First-principles data

r2SCAN on r2SCAN+rVV10 geometries predicts that a free-standing (101) film of 6 cation layers cut from tetragonal (P42/nmc) HfO2 (indexed on a 3.6 × 3.6 × 5.2 Å cell, with 2 H2O taken up on each face, doped with 2 N for O and 1 O vacancy per 45 Å² cell, dopants in the middle layers) (remark: not checked against measurements) has a solution energy (taking up NH3 and giving off H2O) of 2.565 eV per N.
LDA on r2SCAN+rVV10 geometries gives a freestanding (101)-oriented tetragonal ZrO$_2$ (P42/nmc) thin film with a thickness of 6 cation layers (indexed on a 3.6 × 3.6 × 5.2 Å cell, bare, doped with 1 N for O and 1 F for O per 45 Å² cell, dopants in the outermost cation layer) (remark: not checked against measurements) a solution energy (taking up HF and NH3 and giving off H2O) of 0.880 eV per N and a change on doping in the vacuum-level step (face near the dopants minus far face) of -0.21 eV.